DFT results

- ferroelectric orthorhombic HfO₂, pair made of substitutional N on the O site and substitutional Al on the Hf site, charge +1, spin 1/2, on the O site with 3 Hf at a mean 2.10 Å, about C1 symmetry, nucleus: Hf with 7 O at 2.09 to 2.29 Å, 3.12 Å from the atom with the most spin: DD-PBE0 on HSE06 geometries (remark: the electron may be partly the host's own; the isotropic part lacks core polarization) A_iso(¹⁷⁷Hf) 24.1 MHz, ¹⁷⁷Hf anisotropic hyperfine parameter b (A∥ = a + 2b) 2.18 MHz